At the RPBE//rev-vdW-DF2 level, the reaction SiI2CH2CHCH2* → CH2CHCH2* + SiI2* on Ni-terminated δ-Ni2Si(100) (axes b < a < c) shows a reaction barrier measured from the adsorbed reactant of 0.86 eV.